At the GGA-PBEsol level, CaAu₂Sn₇ (I4/mmm) ([001] axis strained uniaxially by +2.25%) shows a volume of 26 Å³/atom.
According to r2SCAN meta-GGA, FePtNi₄ (Cmmm) (biaxially strained by +3% in the (100) plane) has a volume of 12 Å³/atom.
At the SevenNet-0 (machine-learned potential) level, TiVIr₆ (P-6m2) shows a volume of 14 Å³/atom.
According to GGA-PBEsol, CsZn4N2As (P4/mmm) has a volume of 17 Å³/atom.